Within ωB97M-V//ωB97X-D3(BJ), gaseous AuCl (name: gold monochloride) is found to have a contribution of gold 6s atomic orbitals to the molecular orbital holding the excess electron in the relaxed anion of 66 %, a contribution of chlorine 3p atomic orbitals to the molecular orbital holding the excess electron in the relaxed anion of 17 %, a contribution of gold 5d atomic orbitals to the molecular orbital holding the excess electron in the relaxed anion of 4 %, an excess-electron MO fraction outside the free atoms' occupied AO shells (optimized anion) of 10 % and an RMS radius of the excess-electron orbital in the relaxed anion of 2.1 Å.